With DFT (PBEsol), we obtain for Mo diffusion along the coincidence interface of Ru(0001) with β-Si3N4(0001) (25:3 surface unit cells, twist angle 30°, in-plane strain in Si3N4 of 2.6% and 2.6%) (remark: the same calculation in r2SCAN missed its lab check; an idealized interface) an energy of the substitutional Mo above the most stable state of Mo there of 0.00 eV, an energy of the pair of substitutional Mo and a vacancy on Ru sites above the most stable state of Mo there of 1.18 eV and an energy of the Mo interstitial or interstitialcy above the most stable state of Mo there of 1.73 eV.